{"compound": "TlOBr", "space_group": "C2/m, no. 12", "method": "HSE06 hybrid DFT", "computed E_gap [eV]": 1.4}
{"compound": "BaSrTiO4", "space_group": "I4mm, no. 107", "method": "DD-r2SCANH with spin-orbit coupling", "computed E_gap [eV]": 4.1}
{"compound": "KMnTe2", "space_group": "I-4m2, no. 119", "method": "r2SCAN+rVV10", "computed E_gap [eV]": 0.0}
{"compound": "Ac2GeBr", "space_group": "R-3m", "method": "r2SCAN+rVV10", "computed E_gap [eV]": 0.0}